MoOCl4 adsorbed on Si-terminated Mo3Si(110) precovered with 14.8 O per nm², 1.35 nm² cell / rev-vdW-DF2 (remark: this method missed its lab check on clean surfaces; the surface itself rearranges; an adsorbed state may be short-lived; only a state on top of the layer, and a chemisorbed one may have been missed; it may split as it lands; the layer has a lower arrangement that the search missed) / binding energy to the surface (negative if bound): -0.50 eV
SiHCl3 adsorbed on hydroxylated rutile SnO2(110), with 4.7 terminal OH and 4.7 bridging OH per nm², coverage 0.78 per nm², intact / ωB97M-V//r²SCAN+rVV10 (remark: not checked against measurements; depends on the slab's thickness) / ΔE_ads (negative means binding): -0.52 eV
MgCp2 adsorbed on bare wurtzite ZnO(10-10), molecularly adsorbed at 0.75 per nm² / rev-vdW-DF2//r²SCAN+rVV10 (remark: not checked against measurements; partly dissociated, with a bond stretched by over 18%) / ΔE_ads (negative means binding): -2.87 eV
CH₃ on Rh(211) with 1.7 preadsorbed MeCp ligands per nm², simulation cell of 1.78 nm² in the surface plane / r²SCAN+rVV10//rev-vdW-DF2 (remark: the same calculation in rev-vdW-DF2 missed its lab check on clean surfaces; the layer has a lower arrangement that the search missed; the slab's lower magnetic state isn't used) / binding energy to the surface (negative if bound): -2.41 eV
AlMeCl2 adsorbed on Si(111), with one H on each top Si atom, molecularly adsorbed at 0.87 per nm² / HSE06-D3//r²SCAN+rVV10 (remark: not checked against measurements; counts from the monomer, though the vapour can be largely dimers) / ΔE_ads (negative means binding): -0.70 eV
SiMe3Cl adsorbed on hydroxylated monoclinic ZrO2(-111), with 2.3 terminal OH, 2.3 bridging OH and 2.3 H2O per nm², molecularly adsorbed at 0.75 per nm² / ωB97M-V//r²SCAN+rVV10 (remark: not checked against measurements; at best metastable, as a reacted form is lower in r2SCAN+rVV10) / ΔE_ads (negative means binding): -0.71 eV
Ir(C₂H₄)₂(acac)* on Ir(211) with 7.7 pre-adsorbed O* per nm², 1.82 nm² cell, acac: acetylacetonate / optB88-vdW//rev-vdW-DF2 (remark: the same calculation in rev-vdW-DF2 missed its lab check on clean surfaces) / binding energy to the surface (negative if bound): -2.43 eV
AlH(CH₃)₂/NiAl(110) adsorption system (Al/Ni-terminated, 7.5 CH₃/nm² preadsorbed), simulation cell of 0.94 nm² in the surface plane / RPBE//rev-vdW-DF2 (remark: the same calculation in rev-vdW-DF2 missed its lab check on clean surfaces; the layer rearranges into a lower form than its reference; an adsorbed state may be short-lived) / binding energy to the surface (negative if bound): 0.32 eV / change in adsorbate binding energy from the clean surface (positive = weakened, negative = strengthened): 1.38 eV
HBr on an a-Si₃N₄ slab with 4.3 F and 4.3 NH groups per nm², molecularly adsorbed at 0.86 per nm² / HSE06-D3//r²SCAN+rVV10 (remark: not checked against measurements; one small patch, and a learned potential made the glass; the surface is metastable, as it has a lower form; at best metastable, as a reacted form is lower in r2SCAN+rVV10) / ΔE_ads (negative means binding): -0.45 eV
RuCl4 adsorbed on Ru(0001) precovered with 23.6 B per nm², 1.02 nm² cell / rev-vdW-DF2 (remark: this method missed its lab check on clean surfaces; the surface itself rearranges; a bond is so stretched that an adsorbate may be little more than its pieces; an adsorbed state may be short-lived; the layer has a lower arrangement that the search missed; the search may have missed a lower arrangement of the layer) / binding energy to the surface (negative if bound): -4.62 eV
Cl₂ on OH/H-terminated Ge(100)-(2×1), one of each per dimer, with the OH groups all on one side of the dimer row, molecularly adsorbed at 0.78 per nm² / rev-vdW-DF2//r²SCAN+rVV10 (remark: not checked against measurements; at best metastable, as a reacted form is lower in r2SCAN+rVV10) / ΔE_ads (negative means binding): -0.47 eV
AlH(CH₃)₂ adsorbate on the Al termination of Al₃Ti(110) with an existing CH₃CH(CH₃)O adlayer (3.6 CH₃CH(CH₃)O nm⁻²), simulation cell of 1.4 nm² in the surface plane / r²SCAN+rVV10//rev-vdW-DF2 (remark: the same calculation in rev-vdW-DF2 missed its lab check on clean surfaces; the layer rearranges into a higher form than its reference, and a lower one may exist; an adsorbed state may be short-lived) / binding energy to the surface (negative if bound): -0.81 eV
SiH₃N(CH₃)₂ on CH₂CHCH₂-precovered (2.9 nm⁻²) Ni-terminated δ-Ni₂Si(100), b<a<c, simulation cell of 1.05 nm² in the surface plane / r²SCAN+rVV10//rev-vdW-DF2 (remark: the same calculation in rev-vdW-DF2 missed its lab check on clean surfaces; the layer rearranges into a higher form than its reference, and a lower one may exist; it may split as it lands) / binding energy to the surface (negative if bound): -1.64 eV
InMe3 adsorbed on GaAs(100)-(2×2), ending in As-S pairs, molecularly adsorbed at 0.78 per nm² / rev-vdW-DF2//r²SCAN+rVV10 (remark: not checked against measurements; at best metastable, as a reacted form is lower in r2SCAN+rVV10) / ΔE_ads (negative means binding): -0.79 eV
Ti(N(CH3)2)2Cl2 adsorbed on Si-terminated C49-TiSi2(021) (axes a < c < b) / rev-vdW-DF2 (remark: this method missed its lab check; some starts fell apart, so it may be short-lived) / binding energy to the surface (negative if bound): -1.69 eV / formation energy w.r.t. Ti(s) + CH₄(g) + NH₃(g) + HCl(g) + H₂(g): -1.65 eV
atomic Cl adsorbed on Ru/Si-terminated CsCl-type RuSi(110) precovered with 14.4 Si per nm², 0.97 nm² cell / rev-vdW-DF2 (remark: this method missed its lab check on clean surfaces; the surface itself rearranges) / binding energy to the surface (negative if bound): -3.47 eV / change in adsorbate binding energy from the clean surface (positive = weakened, negative = strengthened): -0.43 eV
GaEt3 adsorbed on chlorinated rutile TiO2(110), with 2.6 terminal Cl and 2.6 bridging Cl per nm², molecularly adsorbed at 0.87 per nm² / RPBE-D3//r²SCAN+rVV10 (remark: not checked against measurements; depends on the slab's thickness; at best metastable, as a reacted form is lower in r2SCAN+rVV10) / ΔE_ads (negative means binding): -1.08 eV
MeOH adsorbed on bare zinc-blende ZnS(110), coverage 0.82 per nm², intact / rev-vdW-DF2//r²SCAN+rVV10 (remark: the same calculation in r2SCAN+rVV10 missed its lab check) / ΔE_ads (negative means binding): -0.89 eV
TaCl₅ adsorbed on GaN(0001) with NH₂ on 3/4 of the top Ga atoms and NH₃ on the remaining 1/4, molecularly adsorbed at 0.95 per nm² / r²SCAN+rVV10 (remark: not checked against measurements; the slab has an unscreened polarization field) / ΔE_ads (negative means binding): -0.70 eV
SiH3N(CH3)2 adsorbed on Si-terminated CoSi2(111) precovered with 2.7 Me-amd per nm², 1.49 nm² cell, Me-amd: N,N'-dimethylacetamidinate / rev-vdW-DF2 (remark: this method missed its lab check on clean surfaces; an adsorbed state may be short-lived; the layer has a lower arrangement that the search missed) / binding energy to the surface (negative if bound): -0.42 eV
SiH2Cl2 adsorbed on InP(100)-(2×2), ending in P dimers with one H each, coverage 0.72 per nm², intact / ωB97M-V//r²SCAN+rVV10 (remark: not checked against measurements; at best metastable, as a reacted form is lower in r2SCAN+rVV10) / ΔE_ads (negative means binding): -0.61 eV
acetylacetone (enol) adsorbed on a free monolayer of MoSe2, coverage 0.66 per nm², intact / ωB97M-V//r²SCAN+rVV10 (remark: not checked against measurements) / ΔE_ads (negative means binding): -0.64 eV
C6H6 adsorbed on Si/Ti-terminated Ti5Si3(0001) / r²SCAN+rVV10//rev-vdW-DF2 (remark: the same calculation in rev-vdW-DF2 missed its lab check; run without spin, with rev-vdW-DF2's change with spin added; the program warned about an electronic state) / binding energy to the surface (negative if bound): -2.06 eV / energy of formation from CH₄(g) and H₂(g): 5.21 eV
GaMe3 adsorbed on AlN(0001), with OH on three in four of the top Al atoms and H2O on the rest, molecularly adsorbed at 1.00 per nm² / HSE06-D3//r²SCAN+rVV10 (remark: not checked against measurements; the slab has an unscreened polarization field; the surface is metastable, as it has a lower form; a bond of the surface opens) / ΔE_ads (negative means binding): -0.88 eV